| crystal | case | functional | remark | result |
|---|---|---|---|---|
| the gas-phase dissociation SnMeCl⁻ → SnCl + CH3⁻ | - | ωB97M-V//ωB97X-D3(BJ) | not checked against measurements | energy of dissociation at 0 K 3.49 eV |
| substitutional Cl at the Al site 4.1 Å below the Al/Co-terminated CoAl(110) surface | - | r2SCAN+rVV10 on rescaled rev-vdW-DF2 geometries | the same calculation in rev-vdW-DF2 missed its lab check on pure metals; the slab may have a lower magnetic state | Cl-for-Al substitutional energy with μ(Cl) = E(HCl, gas) − ½E(H2, gas) and μ(Al) = E(solid Al) per atom 6.15 eV |
| Cu substituting for Si at the Σ19 (331)[1-10] symmetric tilt grain boundary in diamond-cubic Si | substituting for Si 2.2 Å from the boundary plane, charge 0, one solute atom per 0.97 nm² | r2SCAN | not checked against measurements | segregation energy relative to a substitutional site in bulk Si (negative = favorable segregation) -0.28 eV |
| amorphous SiBCN (hydrogen content 8 at.%, cell composition Si28B24N54C8H10) | reaction B-N + H2 → B-H + H-N of one molecule with one B-N bond, mean of representative bonds, n = 3 | r2SCAN on r2SCAN+rVV10 geometries | barely checked against measurements; the glass is a bond-switching model; this glass's gap and easiest reactions may be those of defects; probably about 0.2 eV too low, to judge by coupled cluster on molecules; at some sites the attacked bond doesn't fully break | energy of the transition state with respect to the separated reactants (free molecule and glass) 1.94 eV; barrier to reaction from the molecule's energetically most favourable state beside the bond 1.99 eV |
| subsurface H migration toward the Si-terminated (112) surface of tetragonal-phase MoSi2 | 1.2 H atoms/nm², from the lowest-energy site at a depth of 2.15–4.3 Å to the lowest-energy site within 2.15 Å below the surface | r2SCAN+rVV10 on rescaled rev-vdW-DF2 geometries | not checked against measurements | overall activation barrier E_a (not ZPE-corrected) 0.07 eV |
| metal-insulator-metal structure with Ru(0001) electrodes and an amorphous HfO2 dielectric | O atom (bonded to 4 Hf at 2.18 to 2.33 Å; 2.2 Å from the defect's centre; 4.6 Å into the amorphous HfO2 from the electrode's outer plane) at an O vacancy (3.3 Å into the amorphous HfO2 from the electrode's outer plane) in a stack | r2SCAN | one small model of the interface; the stack has a lower, rebuilt form | ground-state QTAIM charge of O -1.43 e; electron gain on the core-hole atom in bands within about 1 eV of the Fermi level 0.00 |
| single gas-phase pair of neutral Mg and I atoms | lowest electronic state found, unrestricted calculation | scalar-relativistic r2SCAN | - | twice the total spin projection (2S_z) at 1.8 Å 1; twice the total spin projection (2S_z) at 2 Å 1; twice the total spin projection (2S_z) at 2.2 Å 1; twice the total spin projection (2S_z) at 2.4 Å 1 |
| In-Ga-Zn oxide (amorphous, 1:4:1 metal atomic ratio) | O atom (bonded to 2 In and 1 Ga; 3.92 Å from the defect) at an O vacancy holding one H (charge +1; as H on metal; the missing O was bonded to 1 In and 2 Ga; nearest metals Ga at 1.7 Å, Ga at 1.9 Å, In at 2.2 Å, Ga at 3.4 Å and In at 3.4 Å) | r2SCAN | not checked against measurements; a learned potential made the glass; without the cell's charged background, about 0.2 eV higher per unit of positive charge; with the core hole its sign may differ | O 1s BE shift (initial state only) vs. mean O BE of the defect-free film -0.86 eV; change in the atom's initial-state O 1s binding energy on introducing the defect 0.08 eV |
| gas-phase dissociative electron attachment e⁻ + BMe2(OEt) → BMe2⁻ + OEt | - | ωB97M-V//ωB97X-D3(BJ) | not checked against measurements; a structure keeps a stray imaginary mode | thermodynamic threshold energy at 0 K 5.78 eV |
| gas-phase reaction BH3(NH3) → BH3 + NH3 | - | r2SCAN-D4//PBE0-D3(BJ) | this method missed its lab check | bond strength as the dissociation enthalpy at T = 298 K 127.0 kJ mol⁻¹ |
| hydroxylated (101) surface of α-cristobalite SiO2, 4.9 OH nm⁻², all single silanols | reaction O-SiMe3* + Al2Me6 → O-Al2Me5* + SiMe4 (inhibitor's displacement; following O-H* + SiMe3(NMe2) → O-SiMe3* + HNMe2; the grafted Si is bonded to one O of the surface), in-plane supercell area 1.63 nm² | r2SCAN+rVV10 | not checked against measurements | precursor-state adsorption energy before reaction (negative = bound) -0.80 eV; net reaction energy including product desorption, from separated reactants to separated products -0.44 eV; reaction energy from separated reactants to separated products, best site found -0.74 eV; product-complex energy relative to the separated reactants (products adsorbed, not yet desorbed) -0.93 eV; desorption energy E_des (gaseous product) 0.50 eV |
| bare tetragonal SrTiO3(001), TiO2-ended | etch step *OH + *OH → *O + H2O(g) (H2O forming from OH and a neighbouring OH; once the site has reacted with 2 HF), 1.21 nm² cell | RPBE//r2SCAN+rVV10 | not checked against measurements; the initial surface may have a lower form | activation energy E_a 0.76 eV; reverse barrier from the adsorbed products 0.14 eV; overall barrier including desorption (largest rise from any state to a later one) 0.76 eV |
| Si dangling bond (two Si and one O back bonds) near the interface of Al-doped HfO2/SiO2/Si(001) | 0.5 Å into the Si from interface 1, the upper (001) face of Si against SiO2, total charge 0, reaction: Si• + H2 → Si-H + H | HISS | one path at one site in one model; the same calculation in HSE06 missed its lab check | ΔE_IS vs. DB⁰ + H2(g) 0.09 eV; E_TS − E(DB⁰) − E(H2, gas) 0.98 eV; final-state energy, E_FS, with the bare neutral dangling bond and H2 in the gas phase as the energy zero 0.90 eV; ΔE_rxn (separated reactants → separated products) 0.81 eV |
| hydroxylated monoclinic HfO2(-111), with 2.3 terminal OH and 2.3 bridging OH per nm² | surface Hf atom (bonded to 6 O, and to N of the adsorbate; 1.8 Å below the adsorbate-free surface's top heavy atom; one of 2 alike) beside the adsorbed product of the step O-H* + HfCp(NMe2)3 → O-Hf(NMe2)3* + CpH, coverage 0.76 per nm² | r2SCAN on r2SCAN+rVV10 geometries | the product may have lower forms | ground-state QTAIM charge of Hf 2.64 e; Bader charge of Hf with the core hole (hole charge included) 2.76 e; full span of initial-state Hf 4f7/2 XPS shifts within the set of like atoms (highest − lowest) 0.08 eV |
| bare TiN(100) | reaction [C2H6N]* + Ru(tmm)(CO)3 → [C2H6N]Ru(tmm)(CO)2* + CO (Ru(tmm)(CO)3 = tricarbonyl(trimethylenemethane)ruthenium) at a full inhibitor layer of bis(dimethylamino)dimethylsilane (bound by SiMe2(NMe2)2 → SiC4H12N* + C2H6N*; 1.1 per nm²), 1.78 nm² cell, gas at 10 Pa | transition-state theory on r2SCAN+rVV10 | not checked against measurements; its electronic state is in doubt; with estimated vibrations | Arrhenius E_a of the reaction from the adsorbed state at 250 °C 1.63 eV; log10 of the forward prefactor in s⁻¹ at 250 °C, with the adsorbed state as the initial state 13.1; log10 of the forward rate constant from the adsorbed state (s⁻¹) at 250 °C -2.6; log10 of the fraction of impinging molecules that react at 250 °C -19.8 |
| the gas-phase oxidative addition MoCp(CO)(NO) + SiH4 → MoH(SiH3)Cp(CO)(NO) | - | collision theory for hard spheres 5 Å across | not checked against measurements; no saddle was found, and the real rate may be far lower; may be far slower at low pressure | log10 of the upper-bound bimolecular rate constant in cm³/(molecule·s) at 100 °C (high-pressure limit) -9.4; log10 of the upper-bound bimolecular rate constant in cm³/(molecule·s) at 200 °C (high-pressure limit) -9.3; log10 of the upper-bound bimolecular rate constant in cm³/(molecule·s) at 300 °C (high-pressure limit) -9.3; log10 of the upper-bound bimolecular rate constant in cm³/(molecule·s) at 400 °C (high-pressure limit) -9.3 |